Computed values

1. Ir(111) surface with a 1/4 ML (2×2) oxygen overlayer in fcc hollow sites, Cl atom (bonded to Ir of the surface) of reacted MoCl5 (split into Cl4Mo (on Ir and O) and Cl (on Ir)), coverage 0.98 per nm²: PBEsol ΔSCF on r²SCAN+rVV10 geometries (remark: not checked against measurements; other products may be lower) Cl 2p3/2 binding energy shift relative to Cl bonded to H in gas-phase HCl (work function of the adsorbate-free surface added) -4.66 eV
2. hydroxylated MgO(111), with 13.1 bridging OH per nm², Cl atom (bonded to Mo; one of 2 alike) of intact adsorbed MoO2Cl2, coverage 1.09 per nm²: HSE06 ΔSCF on r²SCAN+rVV10 geometries (remark: not checked against measurements; a bond of the surface opens; less sure, as electrons probably drifted into a level that the hole pulls down) chemical shift ΔE$_{b}$ of the chlorine 2p3/2 binding energy relative to chlorine bonded to molybdenum in MoO$_{2}$Cl$_{2}$ vapour -4.80 eV
3. bare (-111) surface of monoclinic ZrO$_{2}$, Cl atom (bonded to 2 Zr of the surface) of reacted SOCl2 (split into ClOS (on O and Zr) and Cl (on Zr)), coverage 0.75 per nm²: PBEsol ΔSCF on r²SCAN+rVV10 geometries (remark: not checked against measurements; other products may be lower) chemical shift ΔE$_{b}$ of the chlorine 2p3/2 binding energy relative to chlorine bonded to sulfur in SOCl$_{2}$ vapour -3.02 eV
4. α-cristobalite SiO$_{2}$(101) surface with 4.9 single silanol groups per nm², Cl atom (in ClHO2V; bonded to V) of the adsorbed product of the step O-VOCl2* + H2O → O-VOCl(OH)* + HCl (earlier: VOCl3 binds at O-H and loses Cl as HCl), coverage 0.61 per nm²: r²SCAN ΔSCF on r²SCAN+rVV10 geometries (remark: not checked against measurements; the product may have lower forms) chemical shift ΔE$_{b}$ of the chlorine 2p3/2 binding energy relative to chlorine bonded to vanadium in VOCl$_{3}$ vapour -1.13 eV, ΔBE_initial(Cl 2p3/2) vs. Cl bonded to V in VOCl$_{3}$(g) -0.67 eV, final-state contribution to the Cl 2p3/2 core-level shift relative to Cl bonded to V in gas-phase VOCl$_{3}$ -0.46 eV